{"compound": "aluminum nitride (AlN)", "system": "Ti at the Al position adjacent to Li at the Al position, charge 0, spin 1/2, about Cs symmetry, nucleus: Al with 4 N at 1.87 to 1.90 Å, 1.89 Å from the atom with the most spin", "method": "HSE06", "remark": "the isotropic part lacks core polarization", "smallest-magnitude principal value of the ²⁷Al hyperfine tensor [MHz]": -24.9, "²⁷Al principal hyperfine constant Aii (middle in magnitude) [MHz]": -28.0, "largest-magnitude principal component of A(²⁷Al) [MHz]": -28.8}
{"compound": "α-Al2O3", "space_group": "R-3c", "system": "Tc at the Al position, charge 0, spin 1, about C1 symmetry, nucleus: Al with 6 O at 1.83 to 1.98 Å, 3.27 Å from the atom with the most spin", "method": "HSE06", "remark": "the isotropic part lacks core polarization", "smallest-magnitude principal value of the ²⁷Al hyperfine tensor [MHz]": 6.34, "²⁷Al principal hyperfine constant Aii (middle in magnitude) [MHz]": 6.56, "largest-magnitude principal component of A(²⁷Al) [MHz]": 9.01}